| compound | space group | theory | remark | density of states within about 0.2 eV of the Fermi level [states/eV per atom] | spin polarisation near the Fermi level [%] | largest spin moment on one atom [μB] |
|---|---|---|---|---|---|---|
| GaAuV | P-62m | DFT-r2SCAN | not the ground state | 0.741 | 72.87 | 2.347 |